{"formula": "CoGa2Se4", "sg": "I-4", "xc": "r2SCAN", "electron effective mass m* [m_0]": 3.00}
{"formula": "monoclinic La4CoCl5", "sg": "C2/m", "xc": "r²SCAN+rVV10", "electron effective mass m* [m_0]": 1.20}
{"formula": "monoclinic C6H4Br2O", "sg": "P2_1/c", "xc": "r²SCAN+rVV10", "electron effective mass m* [m_0]": 2.80}
{"formula": "triclinic C12H18N2O3S", "sg": "P-1", "xc": "r²SCAN+rVV10", "electron effective mass m* [m_0]": 4.30}
{"formula": "PtSiS", "sg": "Pbca", "xc": "r2SCAN", "electron effective mass m* [m_0]": 0.28}
{"formula": "orthorhombic Hg4As2O7", "sg": "Pnma", "xc": "r2SCAN", "electron effective mass m* [m_0]": 0.31}
{"formula": "trigonal Rb2GdTbTe4", "sg": "P-3m1", "xc": "r²SCAN+rVV10", "electron effective mass m* [m_0]": 0.59}
{"formula": "RbNaInF5", "sg": "C2/c", "xc": "r2SCAN", "electron effective mass m* [m_0]": 0.62}